Simulation summary

TiO₂(B) (C2/m), temperature: 300 / DFT (r2SCAN) / phonon thermal conductivity along the c axis at room temperature from r2SCAN Boltzmann transport calculations: 7.30 W m⁻¹ K⁻¹ [lab value: TiO2 (rutile, P42/mnm): thermal conductivity = 9.69 W/(m K) (single crystal, along c, 311 K, high vacuum apparatus)]
MgSn₃Sb₃As (P4mm) / DFT (r2SCAN) / bulk elastic modulus: 43 GPa
V₂SiO₄ (Fd3̄m), temperature: 300 / Boltzmann equation in r2SCAN+U (remark: without scattering by spins) / r2SCAN+U direction-averaged lattice thermal conductivity κ_L at room temperature: 42.5 W m⁻¹ K⁻¹ / smallest principal value of the lattice thermal conductivity tensor at room temperature from the Boltzmann transport equation with r²SCAN+U: 42.46 W m⁻¹ K⁻¹ / κ_L,max/κ_L,min at room temperature from the r²SCAN+U phonon BTE: 1.00
V₃BC₂ (Cmcm), spin-orbit: if heavy / linear response in r2SCAN / electron-phonon interaction constant λ: 0.48
Be₂GeS₄ (P4̄2m) / DFT (r2SCAN) / theoretical min. direct gap: 1.49 eV
gamma-ZrNiH₃ / DFT (r2SCAN) / root mean square Fermi velocity: 4.38 10⁵ m/s / ħω_p,a: 4.38 eV / b-axis plasma frequency: 3.47 eV / c-axis plasma energy ħω_p: 4.02 eV
ZnAl₂SnN₄ (P4̄2m) / DFT (r2SCAN) / clamped-ion permittivity ε_∞ computed with the r2SCAN functional: 5.31
HfMoTe₂Se₂ (P3̄m1) / rev-vdW-DF2 / calculated density: 7.59 g/cm3 / formation energy with respect to competing phases: 19 meV per atom / electronic density of states at the Fermi level N(E_F): 0.10 per eV per atom